DFT results

Ba2Rh5Sb4 (#69) by r2SCAN -> average Bader volume per Ba atom 26.6 Å3, average Bader volume per Rh atom 21.8 Å3, average Bader volume per Sb atom 23.4 Å3
PbMnInBr5 (#15) by r2SCAN+U+rVV10 shifted to the HSE06 gap -> direct absorption onset at α = 1 μm⁻¹ 3.86 eV, theoretical excess of the optical onset over the energy gap 0.15 eV, direct absorption onset at α = 10 μm⁻¹ 4.06 eV, direct-transition absorption coefficient α(589 nm) 0.00 per μm, η_max of an ideal 0.5 μm thick solar cell (direct transitions only) 0.2 %